BaNiAuP [P4/nmm], (100) surface, 3.9 Å film by DFT (r2SCAN) → ⟨d<sub>NN</sub>⟩ 2.550 Å, film thickness t from the outermost nuclear positions 2.674 Å, smallest interatomic separation 2.143 Å
CrPd2Au6 [C2/m], (010) surface, 7.9 Å film by DFT (r2SCAN) (remark: not the ground state) → ⟨d<sub>NN</sub>⟩ 2.784 Å, film thickness t from the outermost nuclear positions 6.071 Å, smallest interatomic separation 2.719 Å